Formula  Space group  System  Method  Remark  Result
HfTiRu$_2$  Fm$\bar{3}$m  -  r2SCAN  doubtful  average electron speed at the Fermi level 5.232 10⁵ m/s
BaPt$_3$  R$\bar{3}$m  -  SOGGA11  doubtful  average electron speed at the Fermi level 6.482 10⁵ m/s
KAs  Cmcm  -  LDA  doubtful  average electron speed at the Fermi level 5.031 10⁵ m/s
α-VIr  Cmmm  -0.5% uniaxial strain along [100]  WC  -  average electron speed at the Fermi level 2.782 10⁵ m/s
Cu2SbTe  P-6m2  -  LDA (VWN)  doubtful  average electron speed at the Fermi level 7.989 10⁵ m/s
HfGe  Cmcm  -  HSE12s  doubtful  average electron speed at the Fermi level 4.837 10⁵ m/s
ZrTiPdIn  P4mm  -  rSCAN  doubtful  average electron speed at the Fermi level 2.950 10⁵ m/s
SrLa  P4/nmm  -  revTPSS  doubtful  average electron speed at the Fermi level 1.780 10⁵ m/s
AgZn3  I4/mmm  -  N12  doubtful  average electron speed at the Fermi level 10.22 10⁵ m/s
Y$_2$InC  R$\bar{3}$m  -  r2SCAN  -  average electron speed at the Fermi level 3.265 10⁵ m/s; orientationally averaged unscreened plasma frequency 3.393 eV; Drude ħω_p (ab-plane component) 3.874 eV; ω$_p$ ∥ c 2.124 eV; ⟨ρλ⟩ (orientational average) 22.06 10⁻¹⁶ Ω m²; ρλ perpendicular to the c-axis 18.65 10⁻¹⁶ Ω m²
SnAgGe  F$\bar{4}$3m  keeping the SnPtGe lattice  LDA  doubtful  average electron speed at the Fermi level 9.206 10⁵ m/s
WPt  Pmma  -  LAK  -  average electron speed at the Fermi level 4.444 10⁵ m/s